First-principles data

rev-vdW-DF2 predicts that cyclo[CH(SiCl2)CHCHCHCH](ads) → C5H5(ads) + SiCl2(ads) over Si-terminated NbSi2 (10-12) has a dTS(Si-C), breaking bond of 2.84 Å, a ν_imag of the transition state (magnitude, slab frozen) of 58 cm⁻¹, a q_Bader(ads) at the TS of -0.97 e and a zero-point energy contribution to the forward activation barrier of -0.07 eV. rev-vdW-DF2 predicts that the decomposition of adsorbed cyclic CH(SiCl2)CHCHCHCH to adsorbed cyclopentadienyl and adsorbed SiCl2 on the silicon-terminated (011) surface of IrSi (axes ordered b < a < c) has a dTS(Si-C), breaking bond of 2.56 Å, a ν_imag of the transition state (magnitude, slab frozen) of 322 cm⁻¹, a q_Bader(ads) at the TS of -0.41 e and a zero-point energy contribution to the forward activation barrier of -0.07 eV. rev-vdW-DF2 gives the reaction Si(CH3)3(N(C(CH3)(NCH(CH3)2))(CH(CH3)2))* → Si(CH3)2(N(C(CH3)(NCH(CH3)2))(CH(CH3)2))* + CH3* on Cu(111) (remark: the surface itself rearranges) a dTS(Si-C), breaking bond of 2.47 Å, a ν_imag of the transition state (magnitude, slab frozen) of 203 cm⁻¹, a q_Bader(ads) at the TS of -0.02 e and a zero-point energy contribution to the forward activation barrier of -0.02 eV. rev-vdW-DF2 predicts that the reaction cyclo[CH(Si)CHCHCHCH]* → (Cp)* + Si* on Si-terminated MnP-type RhSi(011) (axes b < a < c) has a dTS(Si-C), breaking bond of 2.59 Å, a ν_imag of the transition state (magnitude, slab frozen) of 246 cm⁻¹, a q_Bader(ads) at the TS of -0.29 e and a zero-point energy contribution to the forward activation barrier of -0.05 eV.